Computed values

(110) tetragonal SnP surface, slab thickness = 5.4 Å by PET-MAD-S 1.6 (machine-learned potential) → surface energy 0.43 J/m2
(10-10) wurtzite BN surface, slab thickness = 11.0 Å by DFT-PBE (remark: doubtful: it includes the strain energy of another functional's geometry) → surface energy 1.97 J/m2
(100) tetragonal LaRu2As2 surface (I4/mmm), slab thickness = 6.3 Å by DFT-PBE (remark: doubtful: it includes the strain energy of another functional's geometry) → surface energy 1.46 J/m2
(11-20) trigonal ZrNbCN surface (P3m1), slab thickness = 6.2 Å by DFT-PBEsol → surface energy 3.18 J/m2
(001) monoclinic WMo6 surface (C2/m), slab thickness = 5.2 Å by PET-OMAD-S (machine-learned potential) → surface energy 3.30 J/m2
wurtzite AlAs (P63mc), (11-20) surface, 12.1 Å film by DFT-PBE → surface energy 0.64 J/m2
(101) φ-AgIn2 surface, slab thickness = 8.9 Å by PW91 (remark: doubtful: it includes the strain energy of another functional's geometry) → surface energy 0.42 J/m2
GaAs (R-3m), (0001) surface, 6.7 Å film by PBEsol+D3 (remark: doubtful: it includes the strain energy of another functional's geometry) → surface energy 1.08 J/m2; vs measured: GaAs (F-43m): surface energy 0.76 J/m² ((110) face, fracture surface energy)